Hf4CN3 [C2/c] (+3% shear strain between [010] and [100]) was studied in DFT (PBEsol), where its D(E) averaged from about 0.4 eV below to about 0.4 eV above EF equals 0.260 states/eV per atom, its E_strain equals 5.838 meV/atom and its shearing stress equals 5.343 GPa.

Within DFT (PBEsol), the osmium oxide Os4O5 [Cmcm] (same cell size and shape as Fe4O5) is found to have a D(E) averaged from about 0.4 eV below to about 0.4 eV above EF of 0.735 states/eV per atom.

Within DFT (PBEsol), the magnesium scandium oxide Mg3Sc2O6 [R3m] is found to have a cell volume per atom of 12.1 Å3/atom.

Within MACE-MPA-0 (machine-learned potential), Ir3Mn4Rh4RuSi4 [P-43m] is found to have a formation energy from the elements of -0.52 eV atom⁻¹.

the potassium lithium zinc oxide KLiZn3O4 [Cm] ((001) plane strained biaxially by +0.5%) was studied in DFT (PBEsol), where its effective mass of electrons equals 0.28 mₑ.

MgLa3Fe intermetallic [Pm-3m] was studied in r2SCAN meta-GGA, where its computed band gap equals 0.00 eV.

COSe [R3m] was studied in r2SCAN meta-GGA (remark: doubtful: it includes the strain energy of another functional's geometry), where its formation energy from the elements equals -0.37 eV atom⁻¹.

Within r²SCAN+D3(BJ), Mo3ReS6Te2 [Cm] (at a pressure of 2 GPa) is found to have a computed band gap of 0.00 eV.

IrGa4Al intermetallic [I4/mcm] was studied in N12, where its cell volume per atom equals 16.1 Å3/atom.

Within r2SCAN meta-GGA, H6NO2Sb [Cmmm] (remark: doubtful: it includes the strain energy of another functional's geometry) is found to have a formation energy from the elements of 0.59 eV atom⁻¹.

hexagonal O3Y2 [P-3m1] (-2.4% [1-100] uniaxial strain) was studied in PET-OMat-S (machine-learned potential), where its E_strain equals 1.777 meV/atom and its applied uniaxial stress (σ > 0 for tension) equals -1.894 GPa.

Within v2-sregTM, AsBrCd3Cl2 [Pm] is found to have a harmonic mean of the directional hole effective masses of 0.282 mₑ.

Within LAK, the barium iridium platinum selenide Ba2IrPtSe6 [Fm-3m] is found to have a cell volume per atom of 26.9 Å3/atom.

KCdBiBr6 [P312] was studied in HSE06 hybrid DFT, where its computed direct band gap equals 4.407 eV, its G_VRH equals 4.92 GPa, its aggregate Young's modulus Y (VRH) equals 13.00 GPa, its C11 equals 26.60 GPa, its C12 equals 14.08 GPa and its C13 equals 8.07 GPa.

Hf4NbC4 [I4/m] was studied in DFT (PBEsol), where its cell volume per atom equals 13.2 Å3/atom.

the iron silicide FeSi2 [Fm-3m] (sheared by +3% between the [110] and [001] axes) was studied in PBEsol+DMFT, where its largest paramagnetic-state d-shell local moment at long times equals 0.290 μ_B, its instantaneous d-shell moment (maximum over sites) equals 1.600 μ_B and its quasiparticle mass renormalisation equals 1.331.

V9Nb4 intermetallic [R-3m] was studied in PET-OMat-S (machine-learned potential), where its C44 equals 44.14 GPa, its polycrystalline Poisson's ratio ν (Hill average) equals 0.387, its polycrystalline longitudinal sound velocity equals 5.604 km s⁻¹, its polycrystalline transverse sound velocity equals 2.402 km s⁻¹ and its Debye temperature (elastic) equals 326.2 K.

Within DFT (PBEsol), K2AuGaF6 [C2/m] is found to have a cell volume per atom of 18.6 Å3/atom.

Within rVV10, C6H11F6N2P [P2_1/c] (at a pressure of 2 GPa) (remark: without LO-TO splitting) is found to have a highest optical phonon frequency at Γ of 3264 cm⁻¹.

NiAg2Cu2Ir2 intermetallic [P1] (ordering with P1 symmetry, 46% of pairs unlike) was studied in DFT (PBEsol), where its formation energy from the elements equals 0.24 eV atom⁻¹.

corundum-type Ga2O3 (sheared by +1.5% between the [0001] and [11-20] axes) was studied in PET-OMAD-S (machine-learned potential), where its E_strain equals 0.563 meV/atom and its shearing stress equals 1.208 GPa.

Within LAK, Ta2W4Mo [R-3m] (remark: doubtful: it includes the strain energy of another functional's geometry) is found to have a formation energy from the elements of -0.11 eV atom⁻¹.

Experiment gives unstrained WO3 (P21/c) a refractive index of 2.5 (single crystal, 298 K, mean of principal indices, modified Chaulnes method). Within HSE06 hybrid DFT, tetragonal WO3 [P4/ncc] (+0.75% uniaxial strain along [001]) is found to have a strong-absorption onset (α = 10 μm⁻¹) of 3.010 eV, a refractive index at 589 nm of 2.680, a refractive index at 193 nm of 1.753 and an extinction coefficient at 193 nm of 1.948.

the rubidium molybdenum fluoride Rb2MoF6 [P-3m1] was studied in r2SCAN meta-GGA, where its D_calc equals 4.271 g cm⁻³, its ⟨dNN⟩ equals 2.176 Å, its a equals 6.009 Å, its unit-cell parameter c equals 4.735 Å and its average of the 12 shortest interatomic distances from the Rb site equals 3.006 Å.

LuAu4 [C2/m] was studied in r2SCAN meta-GGA, where its D(E) averaged from about 0.4 eV below to about 0.4 eV above EF equals 0.236 states/eV per atom.

Within DFT (PBEsol), ordered Sn0.125Ge0.25Si0.625 [Pmm2] (remark: doubtful: the gap is so narrow that the bands may be inverted) is found to have an effective mass of electrons of 0.27 mₑ.

Ta2Ti2WRu3 intermetallic [P4mm] was studied in DFT (PBEsol), where its formation energy from the elements equals -0.44 eV atom⁻¹.

La9Fe2Sn3 intermetallic [P-3m1] was studied in PET-OMat-S (machine-learned potential), where its formation energy from the elements equals -0.40 eV atom⁻¹.

Within DFT (PBEsol), HO2SrV [P4/mmm] is found to have a cell volume per atom of 10.9 Å3/atom.

Ge2MgS2Te [P-3m1] was studied in r2SCAN meta-GGA, where its D_calc equals 4.662 g cm⁻³, its ⟨dNN⟩ equals 2.742 Å, its a equals 3.934 Å, its unit-cell parameter c equals 9.603 Å and its average of the 6 shortest interatomic distances from the Mg site equals 2.676 Å.

Within DFT (PBEsol), As3GeHf2 [P-4m2] is found to have a lowest zone-center optical phonon frequency (negative if imaginary) of 69.13 cm⁻¹.

InO3Si [P-31m] (-3% strain along [1-100], no Poisson relaxation) was studied in DFT-LDA, where its effective mass of electrons equals 0.33 mₑ.